Calculations on ZnBeSi2As4 (Pc, monoclinic) with r²SCAN yield an E_f of -0.27 eV/atom.
Calculations on Pt5Ca (P6/mmm, hexagonal) with r²SCAN yield an E_f of -0.59 eV/atom.
Calculations on BiRu4Ti2Sc (I4/mmm, tetragonal) with GGA-PBEsol yield an E_f of -0.43 eV/atom.
With r²SCAN, we obtain for CdZnSn2O6 (R-3) an E_f of -1.68 eV/atom.